## SrCe₂PN₅ (space group I4/mcm)
r2SCAN results
calculated lowest direct bandgap: 0.76 eV